According to transition-state theory on rev-vdW-DF2//r2SCAN+rVV10, the etch step (*Si)2(*SiCl)Si• + HBr(g) → (*Si)2(*SiCl)SiBr + H(g) (the dangling bond taking Br from HBr) on Si(100)-(2×1) surface with every surface dimer terminated by one Cl per atom (1.18 nm^2 surface supercell) (remark: r2SCAN+rVV10 missed its lab check on barriers; semilocal DFT tends to lower or remove radicals' barriers) has a base-10 logarithm of the forward rate per unoccupied site in s⁻¹, from the gas at 1 Torr, 25 °C of -1.2, a base-10 logarithm of the forward rate per unoccupied site in s⁻¹, from the gas at 1 Torr, 250 °C of 1.1, a base-10 logarithm of the forward rate per unoccupied site in s⁻¹, from the gas at 1 Torr, 600 °C of 2.4, a log10 of the rate constant (s⁻¹) from the adsorbed state at 25 °C of 4.1, a log10 of the rate constant (s⁻¹) from the adsorbed state at 250 °C of 8.0 and a log10 of the rate constant (s⁻¹) from the adsorbed state at 600 °C of 10.1.